Calculated properties

compound	symmetry	method	result	lab value
CeReSi	P4/nmm	PBE	density 9.58 g/cm³; ΔE vs. competing phases 86 meV per atom; E_coh 6.01 eV atom⁻¹; Fermi-level density of states 1.54 per eV per atom	-
TmIrPt2B	P4mm	PBE	density 16.20 g/cm³; Fermi-level density of states 0.46 per eV per atom	-
Te	Cmcm	PBE	density 5.50 g/cm³; E_coh 2.31 eV atom⁻¹; Fermi-level density of states 0.46 per eV per atom	Te (P3121): cohesive energy = 199 kJ/mol, or 2.06 eV per atom (standard atomisation enthalpy); Te (trigonal, P3121): density = 6.2 g/cm³
rock-salt tin telluride	Fm-3m	r2SCAN+rVV10	density 6.45 g/cm³; ΔE vs. competing phases -123 meV per atom; E_coh 3.27 eV atom⁻¹; Fermi-level density of states 0.00 per eV per atom	density = 6.44 g/cm³, cohesive energy = 568 kJ/mol (heats of formation)
MnGeF8	Imm2	r2SCAN	density 4.14 g/cm³; ΔE vs. competing phases 20 meV per atom; E_coh 3.94 eV atom⁻¹	-
ferric oxide	Cm	r2SCAN+U	density 4.76 g/cm³	Fe2O3 (hematite, R-3c): density = 5.2 g/cm³ (298 K)
ScMg5Au4	R-3m	r2SCAN	density 8.56 g/cm³; ΔE vs. competing phases 30 meV per atom; E_coh 3.21 eV atom⁻¹; Fermi-level density of states 0.33 per eV per atom	-
AlCrO3	R3c	PBE	density 4.51 g/cm³; ΔE vs. competing phases 35 meV per atom; E_coh 5.83 eV atom⁻¹	-
Ba4Fe3O10	C2/m	r2SCAN+U	density 5.90 g/cm³	-
CrNbN	P4/nmm	PBE	density 7.83 g/cm³; ΔE vs. competing phases -6 meV per atom; E_coh 6.22 eV atom⁻¹; Fermi-level density of states 0.39 per eV per atom	-
K2MnSiSe4	I-42m	r2SCAN	density 3.73 g/cm³; E_coh 3.55 eV atom⁻¹	-
PbAs2O6	P-31m	r2SCAN+rVV10	density 6.64 g/cm³; ΔE vs. competing phases -75 meV per atom; E_coh 4.38 eV atom⁻¹	density = 6.42 g/cm³ (288 K)
zinc hexafluorosilicate	R-3	PBE	density 3.58 g/cm³; ΔE vs. competing phases 19 meV per atom; E_coh 4.39 eV atom⁻¹	-
Rb4CoO2F3	Cmmm	r2SCAN	density 3.40 g/cm³; ΔE vs. competing phases 90 meV per atom; E_coh 3.81 eV atom⁻¹	-
Sc2VReC4	P-6m2	r2SCAN	density 7.27 g/cm³; ΔE vs. competing phases 121 meV per atom; E_coh 6.80 eV atom⁻¹; Fermi-level density of states 0.26 per eV per atom	-
DyYFe2O6	Pmc2_1	r2SCAN+U	density 6.77 g/cm³; ΔE vs. competing phases 0 meV per atom	-